LDA run on Kr (space group P6_3/mmc), under 8 GPa pressure finished: electron band mass = 0.31 mₑ; vs measured: Kr (solid, Fm-3m) at ambient pressure: electron mass = 0.5 m_e (from Wannier series of methyl iodide impurity, impurity absorption spectra)
r2SCAN+D3(BJ) run on BI3 (space group P6_3/m), under 6 GPa pressure finished: electron band mass = 0.76 mₑ
TPSS run on NaAu3HfTe4 (space group P-43m), +1.2% (001) biaxial strain finished: electron band mass = 0.14 mₑ
HSE06+D3(BJ) run on C12H10Cl2HgN2O4 (space group P-1) finished: electron band mass = 5.13 mₑ